DFT results

CdHgZnTe3 (P3m1) by PBEsol => lowest optical phonon frequency at Γ (imaginary shown as negative) 21.74 cm-1
FeNi4 (I4/m) by MEAM (force field) => lowest optical phonon frequency at Γ (imaginary shown as negative) 198.2 cm-1
Ba4Tl3InP4 (Cm, #8) by PBEsol => lowest optical phonon frequency at Γ (imaginary shown as negative) 44.86 cm-1
2H-tungsten ditelluride by r2SCAN+rVV10 => lowest optical phonon frequency at Γ (imaginary shown as negative) 21.68 cm-1, directionally averaged lattice thermal conductivity κL at 300 K 19.31 W/mK, κph(300 K) perpendicular to the c axis 27.68 W/mK, orientation-averaged phonon thermal conductivity at 300 K for isotopically pure material 19.93 W/mK
bismuth oxyselenide (Bi2O2Se) (I4/mmm, #139), under an applied pressure of 10 GPa by PBEsol => lowest optical phonon frequency at Γ (imaginary shown as negative) 79.09 cm-1
Cu2MnSnSSe3 (Cm, #8) by MACE-MPA-0 (machine-learned potential) => lowest optical phonon frequency at Γ (imaginary shown as negative) 58.98 cm-1
La2PdCuGe2 (P-6m2, #187), ε_[1-100] = +1.6%, uniaxial by HSE06 => lowest optical phonon frequency at Γ (imaginary shown as negative) 31.32 cm-1
Y2PdAg (Amm2, #38) by PBEsol => lowest optical phonon frequency at Γ (imaginary shown as negative) 89.50 cm-1
Heusler ZrPd2Al (Fm-3m), +2% biaxial strain in the (001) plane by EAM (force field) => lowest optical phonon frequency at Γ (imaginary shown as negative) 121.7 cm-1
TiMoSSe3 (P3m1, #156), (0001)-plane biaxial strain: +1.6%, cell clamped out of plane by rVV10 => lowest optical phonon frequency at Γ (imaginary shown as negative) 21.36 cm-1
Pd3Zn (Pm-3m, #221) by r2SCAN => lowest optical phonon frequency at Γ (imaginary shown as negative) 133.2 cm-1
Hf2SnS2Se4 (P3m1, #156), ε_[11-20] = +2%, uniaxial by MACE-MPA-0+D3(BJ) (machine-learned potential) => lowest optical phonon frequency at Γ (imaginary shown as negative) 15.21 cm-1